Computed values

At the PBEsol level, the band of the bend of SiH bonded to three Si (6 modes per cell) at the reacting site after the step Si-H* + SiCl4 → Si-SiCl3* + HCl on H-passivated Si(100)-2×1 surface made up of H–Si–Si–H dimers (in-plane cell area of 1.2 nm²) (remark: not checked against measurements; the product may have lower forms; rough, from few k-points) shows an infrared intensity (per cell, summed over both in-plane directions) of 1700 km/mol.
According to RPBE//rev-vdW-DF2, the reaction AlH3F* → AlH2F* + H* on Al-terminated Al3Ti(110) (remark: this method puts whole depositions too far uphill) has a reaction energy (each species adsorbed separately) of -0.13 eV.
At the ωB97M-V/SMD//B3LYP-D4 level, the second intermediate in the aqueous cleavage of the Ga-O bond of [Ga(OH)3-OSi(OH)3]⁻ (a cluster model of a silicate of Ga) by HF with H3O⁺ (3 further explicit waters, etchant at 1 mol/L, its parts already together, a path on which the metal first binds the new group; at this point: with the bond whole and a new group other than water on the metal) shows a Ga-O Wiberg bond order (bond to the leaving group) of 0.37, an intrinsic atomic orbital charge on the central Ga of 1.38 e, an intrinsic atomic orbital charge on the leaving O of -0.86 e and a Ga-F Wiberg bond order (new bond) of 0.53.
At the PBEsol on r²SCAN geometries level, a single interstitial La atom in a-Ta<sub>36</sub>Si<sub>14</sub>N<sub>50</sub> (inserted into the largest voids, then relaxed, average over sites) (remark: not checked against measurements; a learned potential made the glass; the glass settled further at some sites) shows a solution energy (against bulk La) of -2.03 eV.
According to transition-state theory on rev-vdW-DF2//r²SCAN+rVV10, the reaction [C11H19O2]* + Ru(EtCp)2 → EtCp* + [C11H19O2]Ru(EtCp) (Ru(EtCp)2 = bis(ethylcyclopentadienyl)ruthenium) at a full inhibitor layer of 2,2,6,6-tetramethyl-3,5-heptanedione (enol) (bound by Hthd + NH2* → C11H19O2* + NH3; 1.7 per nm²) on amorphous Si3N4 with 4.3 NH2 and 4.3 NH per nm² (1.16 nm² cell, gas at 10 Pa) (remark: not checked against measurements; from a constrained structure, not a true saddle; its edge-sharing tetrahedra may be unusually reactive; one patch of a glass that a learned potential made; the slab has a lower form; with estimated vibrations) has a log10 of the rate constant of the reaction from the adsorbed state in s⁻¹ (250 °C) of -87.8.
According to r²SCAN+rVV10//rev-vdW-DF2, the (111) surface of CoSi2 [Fm-3m] (outer planes as cut: Co/Si/Si/Co at depths of 0.0/0.8/2.3/3.1 Å) (remark: not checked against measurements) has a surface energy (at mid-range chemical potentials) of 3.56 J/m2.
At the HSE06 on r²SCAN+rVV10 geometries level, baddeleyite-type TiO2 with 3 Hf for Ti in 8 formula units (one special quasirandom structure, stress-free) (remark: not checked against measurements; these methods wrongly put other TiO2 phases below rutile; the baddeleyite-type cell's phonons weren't tested) shows an energy relative to the rutile phase of 58.6 meV per formula unit.
At the r2SCAN level, an O atom (bonded to 2 In, 1 Ga and 1 Zn; 3.29 Å from the defect) at an O vacancy (charge 0; the missing O was bonded to 2 In and 2 Ga; nearest metals In at 1.9 Å, Ga at 2.2 Å, In at 2.3 Å, Ga at 2.4 Å and In at 2.9 Å) in amorphous multicomponent oxide with In, Ga and Zn cations in a mole ratio of 3:2:1 (remark: such values missed their lab check; a learned potential made the glass) shows a quadrupole coupling C_Q of ¹⁷O of -3.48 MHz and a field-gradient asymmetry η of 0.56.
According to scalar-relativistic r²SCAN, the isolated neutral Ti–Co diatomic system (lowest state identified, spin-unrestricted SCF) has an expectation value of S² (0.5 Å apart) of 0.77, an expectation value of S² (0.6 Å apart) of 0.76, an expectation value of S² (0.7 Å apart) of 0.76, an expectation value of S² (0.8 Å apart) of 0.77, an expectation value of S² (0.9 Å apart) of 0.77 and an expectation value of S² (1 Å apart) of 0.77.
At the r²SCAN+rVV10 level, a C atom (in C2F3O2; bonded to 3 F and C) of reacted CF3COOH (split into C2F3O2 (on Ir) and H (on O)) on Ir(111), with a quarter layer of O in fcc hollows (2×2) (coverage 0.98 per nm²) (remark: other products may be lower) shows a shortest bond length C-F of 1.33 Å, a longest bond length C-F of 1.34 Å, a bond length C-C of 1.54 Å and a height above the adsorbate-free surface's top heavy atom of 3.0 Å.
At the r²SCAN+rVV10 level, an unsupported (011) nanosheet comprising 8 cationic layers of orthorhombic Pca21-HfO<sub>2</sub> (bulk P along [001], NH-substituted surfaces (1 O replaced per 37 Å² on each)) (remark: not checked against measurements; it may have no barrier to the lower form; only metastable) shows a change from the bulk in the spacing between cation layers 7 and 8 (counted from the polarization's positive face) of -13.6 %.
At the ωB97M-V//ωB97X-D3(BJ) level, gaseous BeCl2 (name: beryllium dichloride) shows a Be 2s share of the extra electron's orbital in the relaxed anion of 52 %, a Cl 3p share of the extra electron's orbital in the relaxed anion of 11 %, a share of the extra electron's orbital in the relaxed anion that lies outside the free atoms' occupied shells of 34 % and a root-mean-square radius of the extra electron's orbital in the relaxed anion of 2.3 Å.
At the PBEsol level, randomly distributed substitutional Si on Mo sites in tetragonal pentamolybdenum trisilicide (Mo<sub>5</sub>Si<sub>3</sub>) [I4/mcm, no. 140] (6.2 defects per 100 lattice sites, i.e. 10% of the Mo sublattice) shows a shortest distance from Si to the nearest Si of 2.38 Å, a shortest distance from Si to the nearest Mo of 2.37 Å and a shortest distance from Mo to the nearest Mo of 2.39 Å.
At the LAK on r²SCAN geometries level, an O atom (bonded to 1 In and 3 Zn at 1.98 to 2.24 Å) in a-InZnO (In:Zn = 1:2) (melt-quench model no. 2, without defects) (remark: such values missed their lab check; a learned potential made the glass) shows a quadrupole coupling C_Q of ¹⁷O of 1.18 MHz.
At the PBE0-D3(BJ)//ωB97X-D3(BJ) level, the vapor-phase conversion of Rh(CH<sub>2</sub>CHCH<sub>2</sub>)(CO) into Rh(CH<sub>2</sub>CHCH<sub>2</sub>)(SiH<sub>3</sub>)<sub>2</sub>(CO) via Si<sub>2</sub>H<sub>6</sub> oxidative addition (remark: the same calculation in ωB97M-V missed its lab check on transition metals' reaction enthalpies; the bond is only partly broken in the product) shows a reaction enthalpy at 298 K of -176.6 kJ/mol.
At the r²SCAN-D4//PBE0-D3(BJ) level, the gas-phase reaction Ni(CO)2 → Ni(CO) + CO (remark: this method missed its lab check) shows a bond dissociation enthalpy at 298 K of 222.5 kJ/mol.
At the scalar-relativistic ωB97M-V level, an isolated pair of neutral Se and Kr atoms (lowest electronic state found, relative to the separate atoms) (remark: not checked against measurements) shows an interaction energy (0.7 Å apart) of 618.4 eV, an interaction energy (0.8 Å apart) of 372.6 eV, an interaction energy (0.9 Å apart) of 238.3 eV, an interaction energy (1 Å apart) of 157.9 eV, an interaction energy (1.1 Å apart) of 106.1 eV and an interaction energy (1.2 Å apart) of 71.39 eV.
According to scalar-relativistic LDA, the isolated neutral Pd–Sb diatomic system (b = 0 trajectory on the lowest electronic state found, as a function of relative translational energy) (remark: not checked against measurements) has a distance of closest approach (at 1 eV) of 1.875 Å, a distance of closest approach (at 3 eV) of 1.807 Å, a distance of closest approach (at 10 eV) of 1.661 Å, a distance of closest approach (at 30 eV) of 1.468 Å, a distance of closest approach (at 100 eV) of 1.216 Å and a distance of closest approach (at 300 eV) of 0.967 Å.
At the PBE0-D3(BJ)//ωB97X-D3(BJ) level, the gas-phase reaction e + Ti(SiH<sub>3</sub>)Cl<sub>3</sub> → Ti(SiH<sub>3</sub>)Cl<sub>2</sub> + Cl⁺ + 2e (remark: not checked against measurements) shows a thermochemical threshold energy at 0 K of 17.20 eV.
At the r2SCAN level, rocksalt-structured AlN with 6.25% of its cation sites taken by Zn and 2.08% by Mo (relaxed lattice parameters and positions (zero stress), one Al<sub>44</sub>Zn<sub>3</sub>MoN<sub>48</sub> SQS, no configurational averaging) (remark: the same calculation in r2SCAN+rVV10 missed its lab check) shows an energy relative to the wurtzite phase of 355.4 meV per formula unit.
According to ωB97M-V/SMD//B3LYP-D4, the cleavage of the Si–H bond in the SiGe cluster model Si(GeH<sub>3</sub>)(SiH<sub>3</sub>)(OH)-H by aqueous F⁻ (3 added explicit waters, c(etchant) = 1 mol/L, along the associative path) (remark: this method missed its lab check) has a Gibbs energy of the reactant complex relative to the separated reactants (25 °C) of 21.9 kJ/mol, a Gibbs energy of the first transition state relative to the separated reactants (Si-F forms, 25 °C) of 39.4 kJ/mol, a Gibbs energy of the first intermediate relative to the separated reactants (adduct, 25 °C) of 23.1 kJ/mol, a Gibbs energy of the second intermediate relative to the separated reactants (with the bond broken and a new group on the center, 25 °C) of 82.7 kJ/mol, a Gibbs energy of the third transition state relative to the separated reactants (2 H transfers, 25 °C) of 83.9 kJ/mol and a Gibbs energy of the product complex relative to the separated reactants (25 °C) of -41.0 kJ/mol.
According to RPBE ΔSCF on r²SCAN+rVV10 geometries, a C atom (in C8H10O2Ru; bonded to 3 H and C; one of 2 alike) of reacted tricarbonyl(2,3-dimethylbutadiene)ruthenium (split into C8H10O2Ru (on Mo) and CO (on Mo)) on bare Mo(110) (coverage 0.89 per nm²) (remark: not checked against measurements; other products may be lower; the hole is probably overscreened in this small cell; a charge-transfer final state, so the main line may lie higher) has a core-level C 1s binding-energy shift (relative to C bonded to 3 H and C in gaseous Ru(dmbd)(CO)3, after adding the adsorbate-free surface's work function) of -1.31 eV.
According to harmonic transition-state theory on RPBE//rev-vdW-DF2, Al(Me-amd)(CH<sub>3</sub>)<sub>2</sub>* → Al(Me-amd)(CH<sub>3</sub>)* + CH<sub>3</sub>* on the Al/Ir-terminated IrAl(110) surface (Me-amd: N,N'-dimethylacetamidinate) (remark: the barrier may be too low, as DFT didn't follow the whole path) has a log10 of the forward rate constant in s⁻¹ (200 °C) of 4.2, a log10 of the forward rate constant in s⁻¹ (300 °C) of 5.7, a log10 of the forward rate constant in s⁻¹ (400 °C) of 6.7, a log10 of the backward rate constant in s⁻¹ (300 °C, per site at unit coverages) of -2.2 and a log10 of the reaction probability per collision from the gas (300 °C) of -15.2.
At the r²SCAN molecular dynamics level, one impact of a neutral 25 eV He atom on pristine tungsten (100) surface (θ = 0° from the surface normal, impact parameter b = 1.18 Å (W, top layer) and 1.37 Å (W, depth 1.5 Å), T<sub>slab</sub> = 0 K, depth = 0 at the topmost host atom, negative above) (remark: one trajectory, not a mean) shows a distance from the projectile to its nearest atom (at 12.3 fs) of 1.54 Å, a distance from the projectile to its nearest atom (at 14.5 fs) of 1.32 Å, a distance from the projectile to its nearest atom (at 24.7 fs) of 1.58 Å, a distance from the projectile to its nearest atom (at 31.7 fs) of 1.06 Å, a distance from the projectile to its nearest atom (at 33.1 fs) of 1.24 Å and a distance from the projectile to its nearest atom (at 45.1 fs) of 1.60 Å.